Computed values

C atom adsorbed on the Si-terminated (112) surface of tetragonal WSi2 by rev-vdW-DF2 (remark: the surface itself rearranges) -> shortest interfacial C–Si bond, adsorbate C to surface Si 1.80 Å, shortest interfacial C–W bond, adsorbate C to surface W 2.09 Å
amorphous HfO2 with 6.7 OH per nm², reaction [C11H19O2]* + HfCl4 → Cl* + [C11H19O2]HfCl3* at a full inhibitor layer of 2,2,6,6-tetramethyl-3,5-heptanedione (enol) (bound by Hthd + OH* → C11H19O2* + H2O; 1.7 per nm²), 1.19 nm² cell, gas at 10 Pa by transition-state theory on rev-vdW-DF2//r2SCAN+rVV10 (remark: not checked against measurements; an unconfirmed saddle; in the adsorbed product the ligand only bridges to the surface; one patch of a glass that a learned potential made; with estimated vibrations) -> log10 of the backward rate constant (s⁻¹) at 250 °C 4.6
diamond cubic Si in Fd-3m, In-vacancy pair (In_Si–V_Si), charge -2, spin 1/2, about C2h symmetry, nucleus: Si with 3 Si at 2.34 to 2.38 Å and 1 In at 2.81 Å, 3.76 Å from the atom with the most spin, mean of 2 alike by r2SCAN on HSE06 geometries (remark: rough, as it's sensitive to the k-mesh; the isotropic part lacks core polarization) -> ²⁹Si Fermi contact term 28.8 MHz, ²⁹Si anisotropic hyperfine parameter b (with A∥ = a + 2b) 0.67 MHz
reaction Ir(C2H4)2(acac)(g) + 16 H2O(g) → Ir(s) + 9 CO2(g) + 47/2 H2(g), acac: acetylacetonate by rev-vdW-DF2 (remark: this method missed its lab check, putting depositions too far uphill) -> reaction energy without zero-point or thermal corrections 7.33 eV, reaction free energy ΔG(T = 200 °C, pi = 1 bar for each gas) -4.93 eV, reaction free energy ΔG(T = 300 °C, pi = 1 bar for each gas) -6.60 eV, reaction free energy ΔG(T = 400 °C, pi = 1 bar for each gas) -8.34 eV
gaseous BiH3, name: bismuth trihydride by binary-encounter-Bethe (BEB) theory on Hartree-Fock orbitals with an ωB97M-V threshold (remark: not checked against measurements) -> electron-impact ionization rate constant (Maxwellian EEDF, Te = 2 eV) 3e-16 m³/s, electron-impact ionization rate constant (Maxwellian EEDF, Te = 3 eV) 2.2e-15 m³/s, electron-impact ionization rate constant (Maxwellian EEDF, Te = 5 eV) 1.3e-14 m³/s, electron-impact ionization rate constant (Maxwellian EEDF, Te = 10 eV) 5.7e-14 m³/s
a single Cu adatom at a close-packed step of fcc Co(100) by transition-state theory on r2SCAN+rVV10 with RPBE's prefactor (remark: this method missed its lab check on barriers) -> Γ_edge per path for hops along the step foot at 25 °C 7.8e+06 s⁻¹, Γ_edge per path for hops along the step foot at 100 °C 1.1e+08 s⁻¹, Γ_edge per path for hops along the step foot at 250 °C 2.1e+09 s⁻¹, Γ_edge per path for hops along the step foot at 400 °C 1.1e+10 s⁻¹
gas-phase dissociation TeHPh → TeH + Ph by B2GP-PLYP-D3(BJ)//ωB97X-D3(BJ) (remark: not checked against measurements) -> ΔE_diss(0 K) 2.72 eV
neutral C atom interacting with a neutral W atom in vacuum, energies in the center-of-mass system, collision at zero impact parameter, lowest state found by scalar-relativistic ωB97M-V (remark: not checked against measurements; lacks spin-orbit coupling, which matters here) -> classical turning point at 1 eV 1.325 Å, classical turning point at 3 eV 1.285 Å, classical turning point at 10 eV 1.189 Å, classical turning point at 30 eV 1.041 Å, classical turning point at 100 eV 0.837 Å
[Ce(NH3)(OH)(H2O)7]3+ cation in aqueous media, capped square antiprismatic, singlet by B3LYP-D4/C-PCM with 12 explicit outer waters -> Ce–NH₃ distance (mean) 2.589 Å, average Ce–O distance to the hydroxo ligands 2.065 Å, mean Ce–O(water) bond distance 2.546 Å, number of hydrogen bonds donated to outer-sphere water molecules 13, number of solute–outer water hydrogen bonds with the solute as acceptor 2
a-InGaZnO4 model prepared by cooling at 3 K/ps, O atom (bonded to 3 In and 1 Ga; 3.37 Å from the defect) at interstitial H (charge -1; as H on metal; nearest metals In at 1.7 Å, Zn at 2.5 Å, Ga at 2.7 Å, Ga at 2.7 Å and Ga at 3.6 Å) by HSE06 on r2SCAN geometries (remark: such values missed their lab check; a learned potential made the glass; usually not the lowest form at this charge; includes a lasting rearrangement of the glass) -> electric quadrupole coupling constant C_Q of the O-17 nucleus 2.97 MHz
GaAs:S (F-43m, [S] = 1.4×10²¹ cm⁻³, 6.25% of the As sublattice), periodically doped with neutral impurities, r2SCAN cell parameters from before doping, excluding SOC by LAK on r2SCAN geometries (remark: the same calculation in HSE06 missed its lab check; the sampled k-points may miss some valleys) -> electron optical effective mass 0.263 m_0, unscreened plasma frequency 2.68 eV
quartz (SiO2) in P3_221, N interstitial defect, net magnetization 1 μB (q = -2), 0 μB (q = -3), metastable geometry for q = -2 by HISS (remark: one charge is never the lowest (negative U); an unsure charge correction; one vibration describes it poorly; such barriers missed their lab check, and real ones can be far lower) -> ΔEb for electron capture, q = -2 (classical, from potential energy curves along the configuration coordinate) 0.00 eV, Marcus barrier height for electron trapping at the defect with charge -2 0.01 eV, Marcus barrier height for hole trapping at the defect with charge -3 1.72 eV